Simulation summary

Task: estimate the DFT-r2SCAN result for Mg3PdCu (Cmcm).
Answer: permittivity at 633 nm (ε1) -11 and permittivity at 633 nm (ε2) 11

Q: What does DFT-r2SCAN give for WRu3 (P63/mmc)?
A: The electrons per atom (filled shells, W 5d) is 4.8, the band centre from the Fermi level (filled shells, W 5d) is -2.88 eV, the electrons per atom (filled shells, Ru 4d) is 7.2 and the band centre from the Fermi level (filled shells, Ru 4d) is -2.86 eV.